First-principles data

Formula; Case; Functional; r(Li-Cl) [Å]
gaseous LiCl; name: lithium chloride; ωB97X-D3(BJ); 2.018